{"compound": "Al3S4", "space_group": "C2/m", "method": "MACE-MPA-0 (machine-learned potential)", "lowest zone-center optical phonon frequency (negative if imaginary) [cm⁻¹]": 126.1}
{"compound": "Pb2InPd9", "space_group": "P-3m1", "method": "PET-OMat-S (machine-learned potential)", "lowest zone-center optical phonon frequency (negative if imaginary) [cm⁻¹]": 56.62}
{"compound": "Zn2GaAl", "space_group": "C2/m", "method": "HSE06", "remark": "doubtful: it relaxed to a cell whose proportions differ from the given one's by over 8%", "lowest zone-center optical phonon frequency (negative if imaginary) [cm⁻¹]": 57.57}
{"compound": "Hf2SnBaO6", "space_group": "Fm-3m", "method": "SevenNet-l3i5 (machine-learned potential)", "lowest zone-center optical phonon frequency (negative if imaginary) [cm⁻¹]": -129.4}
{"compound": "ZnSr2NSb", "space_group": "P2_1/m", "method": "SevenNet-0 (machine-learned potential)", "lowest zone-center optical phonon frequency (negative if imaginary) [cm⁻¹]": 45.87}
{"compound": "BiScIn", "space_group": "P4/nmm", "method": "MACE-MPA-0 (machine-learned potential)", "lowest zone-center optical phonon frequency (negative if imaginary) [cm⁻¹]": 42.73}
{"compound": "CrNb4CN4", "space_group": "I4mm", "method": "SevenNet-l3i5 (machine-learned potential)", "lowest zone-center optical phonon frequency (negative if imaginary) [cm⁻¹]": -170.5}
{"compound": "CaScMn2Ge2", "space_group": "P-3m1", "method": "MACE-MPA-0 (machine-learned potential)", "lowest zone-center optical phonon frequency (negative if imaginary) [cm⁻¹]": 90.91}
{"compound": "Cu7Nb6", "space_group": "R-3m", "method": "PET-OMat-S (machine-learned potential)", "lowest zone-center optical phonon frequency (negative if imaginary) [cm⁻¹]": 89.89}
{"compound": "Ga6NiCa", "space_group": "P4/mmm", "method": "MACE-MPA-0 (machine-learned potential)", "lowest zone-center optical phonon frequency (negative if imaginary) [cm⁻¹]": 49.07}
{"compound": "Fe5Co5PtNi", "space_group": "Imm2", "method": "MACE-MPA-0 (machine-learned potential)", "lowest zone-center optical phonon frequency (negative if imaginary) [cm⁻¹]": 95.12}
{"compound": "PdTi6Se2", "space_group": "P-62m", "method": "PBEsol", "lowest zone-center optical phonon frequency (negative if imaginary) [cm⁻¹]": 119.2}
{"compound": "GaScBr6", "space_group": "Fm-3m", "method": "PBEsol", "lowest zone-center optical phonon frequency (negative if imaginary) [cm⁻¹]": -59.17}
{"compound": "Ag3LiSc4", "space_group": "P4/mmm", "method": "PBEsol", "lowest zone-center optical phonon frequency (negative if imaginary) [cm⁻¹]": 60.80}
{"compound": "Hf3Ta5N8", "space_group": "Amm2", "method": "PBEsol", "lowest zone-center optical phonon frequency (negative if imaginary) [cm⁻¹]": 113.3}
{"compound": "SnCuNiPd", "space_group": "Pmmm", "system": "+2.4% shear strain between [001] and [010]", "method": "HSE06", "lowest zone-center optical phonon frequency (negative if imaginary) [cm⁻¹]": 115.1}
{"compound": "Tl3Pd4", "space_group": "R-3", "method": "PET-OMAD-S (machine-learned potential)", "lowest zone-center optical phonon frequency (negative if imaginary) [cm⁻¹]": 27.68}
{"compound": "Ru4W3Ta2", "space_group": "P-3m1", "method": "PET-OMat-S (machine-learned potential)", "lowest zone-center optical phonon frequency (negative if imaginary) [cm⁻¹]": 72.67}
{"compound": "BaSrPb2S4", "space_group": "P2/m", "method": "PET-MAD-S 1.6 (machine-learned potential)", "lowest zone-center optical phonon frequency (negative if imaginary) [cm⁻¹]": 26.54}
{"compound": "MnSr2N2O8", "space_group": "C2/m", "method": "MACE-MPA-0 (machine-learned potential)", "lowest zone-center optical phonon frequency (negative if imaginary) [cm⁻¹]": 73.65}
{"compound": "AlMg3Ba4", "space_group": "P4/mmm", "method": "HSE06", "lowest zone-center optical phonon frequency (negative if imaginary) [cm⁻¹]": 41.07}
{"compound": "GaAl4N5", "space_group": "I-4", "method": "PET-MAD-S 1.6 (machine-learned potential)", "lowest zone-center optical phonon frequency (negative if imaginary) [cm⁻¹]": 255.8}
{"compound": "AlAu3Sr2Ge4", "space_group": "P-4m2", "method": "SevenNet-0 (machine-learned potential)", "lowest zone-center optical phonon frequency (negative if imaginary) [cm⁻¹]": -44.74}
{"compound": "C20H18F2N2O4", "space_group": "P-1", "system": "at 1 GPa", "method": "r2SCAN+D3(BJ)", "remark": "doubtful: the cell isn't fully relaxed", "lowest zone-center optical phonon frequency (negative if imaginary) [cm⁻¹]": 52.41}